Calculated properties

Task: estimate the HSE06 hybrid DFT result for Hg2Cd4S3Se3 (space group P3m1) (using the Hg2Zn4S3Se3 cell parameters).
Answer: theoretical energy band gap 1.24 eV

Task: estimate the rVV10 result for Au2Ge3 (space group P6_3/mmc).
Answer: formation energy from the elements 0.09 eV/atom

Task: estimate the DFT (PBEsol) result for Mg2Hg2Zn3CuS8 (space group Pm).
Answer: density of states within about 0.4 eV of the Fermi energy 0.292 states/eV per atom

Q: What does HSE06 hybrid DFT give for Al5As4Sb (space group Imm2) (+3.6% biaxial strain parallel to (001))?
A: The average volume per atom is 24.9 A^3/atom.

Q: What does DFT (PBEsol) give for Ti2Mo5 (space group C2/m)?
A: The average volume per atom is 15.3 A^3/atom.

Q: What does PET-OMat-S (machine-learned potential) give for Sr3Zn6Sn3PbGe2 (space group Fmm2) (remark: without LO-TO splitting)?
A: The top zone-centre optical mode is 195 cm^-1.

Task: estimate the DFT (PBEsol) result for Tl2CdTiS4 (space group I-42m).
Answer: mean electronic dielectric constant ε∞ 8.848 and long-wavelength index of refraction (isotropic average) 2.975

Task: estimate the DFT (PBEsol) result for ZrIrNiSn (space group R3m) (uniaxially strained by +1.2% along [11-20]) (remark: doubtful: the cells may differ in a second way, such as a distortion that only some of them made, so their differences needn't come from the stated change).
Answer: minimum distance from Zr to its nearest neighbors 2.737 Å

Q: What does HSE06 hybrid DFT give for Sc3IrO6 (space group R-3) (+1% biaxial strain in the (0001) plane, other dimensions held)?
A: The theoretical energy band gap is 3.82 eV.

Task: estimate the HSE06+D3(BJ) result for C8H6N2O2Te4 (space group P-1) (+3% biaxial strain parallel to (010)).
Answer: theoretical minimum direct band gap 0.430 eV

Task: estimate the DFT (PBEsol) result for Rb2NaP (space group P6_3/mmc).
Answer: unit cell dimension a 5.264 Å, lattice constant c 11.01 Å, theoretical density 2.826 g/cc and mean nearest-neighbor separation 3.281 Å

Task: estimate the DFT (PBEsol) result for PbZrTi2O7 (space group P21/m).
Answer: directionally averaged hole effective mass (harmonic mean) 1.800 m0

Task: estimate the DFT (PBEsol) result for TiVIr6 (space group P-6m2).
Answer: density of states within about 0.2 eV of the Fermi energy 0.608 states/eV per atom

Task: estimate the MACE-MPA-0 (machine-learned potential) result for Ag10Au2AlIn3 (space group Pmmm) (remark: without LO-TO splitting).
Answer: top zone-centre optical mode 169 cm^-1

Q: What does DFT (PBEsol) give for W2Ru5Ni (space group Amm2) (+2% biaxial strain parallel to (001))?
A: The average volume per atom is 13.9 A^3/atom.

Q: What does r²SCAN+D3(BJ) give for Mo2ReS4Se2 (space group Cm)?
A: The average volume per atom is 18.8 A^3/atom.

Q: What does GAM give for HfRuRhIn (space group P-43m)?
A: The formation energy from the elements is -0.68 eV/atom.

Q: What does PBEsol+SOC give for NpF4 (space group I4_1/amd)?
A: The highest spin moment of any atom is 2.656 Bohr magnetons and the max. abs. orbital moment on a single atom is 3.552 Bohr magnetons.

Task: estimate the r²SCAN+rVV10 result for Zr3IrCoNiAl3 (space group P-62m) (remark: doubtful: it includes the strain energy of another functional's geometry).
Answer: formation energy from the elements -0.76 eV/atom

Q: What does HSE06 hybrid DFT give for Hg3Be5S7Se (space group P3m1) (+2.4% biaxial strain parallel to (10-10))?
A: The average volume per atom is 19.1 A^3/atom.

Q: What does DFT-LDA give for SbB3P3As (space group Cm)?
A: The density of states within about 0.2 eV of the Fermi energy is 0.184 states/eV per atom.

Q: What does DFT (PBEsol) give for Rb2RuI6 (space group Fm-3m)?
A: The formation energy from the elements is -0.89 eV/atom.

Task: estimate the PET-OMat-S (machine-learned potential) result for In3Al3P4As2 (space group P3m1).
Answer: bulk elastic modulus 64 GPa

Task: estimate the HSE06 hybrid DFT result for YAgSSe (space group P2_1) (under 2 GPa pressure).
Answer: theoretical energy band gap 1.94 eV